Simulation summary

r2SCAN+rVV10 predicts that Ag2Cs3Br6 (I4/mmm) has a wavelength (dip in reflectance) of 500 nm and a reflectance (dip in reflectance) of 4 %.

r2SCAN meta-GGA gives Sr2Cu4GeAs3 (P-4m2) a wavelength (dip in reflectance) of 520 nm and a reflectance (dip in reflectance) of 31 %.

r2SCAN meta-GGA gives Y2C2Te (C2/c) a wavelength (dip in reflectance) of 510 nm and a reflectance (dip in reflectance) of 27 %.

r2SCAN meta-GGA predicts that Zn15Cu2Y2 (R-3m) has a wavelength (dip in reflectance) of 560 nm and a reflectance (dip in reflectance) of 51 %.

r2SCAN meta-GGA predicts that In5LaCa4 (P4/mmm) has a wavelength (dip in reflectance) of 480 nm and a reflectance (dip in reflectance) of 56 %.

r2SCAN meta-GGA gives AuNiS2 (R-3m) a wavelength (dip in reflectance) of 410 nm and a reflectance (dip in reflectance) of 33 %.

r2SCAN meta-GGA predicts that InAuAgSr (R3m) has a wavelength (dip in reflectance) of 400 nm and a reflectance (dip in reflectance) of 36 %.

r2SCAN meta-GGA gives BaMg6Zn2 (P4/mmm) a wavelength (dip in reflectance) of 610 nm and a reflectance (dip in reflectance) of 71 %.

r2SCAN meta-GGA predicts that Pd4Mg3Sc2 (P-3m1) has a wavelength (dip in reflectance) of 420 nm and a reflectance (dip in reflectance) of 38 %.

r2SCAN meta-GGA gives Al5Ag (P4/mmm) a wavelength (dip in reflectance) of 700 nm and a reflectance (dip in reflectance) of 79 %.

r2SCAN meta-GGA gives SrYB12 (Fm-3m) a wavelength (dip in reflectance) of 740 nm and a reflectance (dip in reflectance) of 6 %.

r2SCAN meta-GGA gives Ni4TiHf (F-43m) a wavelength (dip in reflectance) of 420 nm and a reflectance (dip in reflectance) of 52 %.